ωB97M-V/SMD//B3LYP-D4 with no outer waters gives [VO(C2HO4)(C2H2O4)(OH)(H2O)2]+ (solvent: water) (distorted octahedral, singlet, ligand bound by 2 carboxyl O, protonated at carboxyl O ×3; ligand, in any protonation state: oxalate) an intrinsic atomic orbital charge on the most positive H of 0.453 e.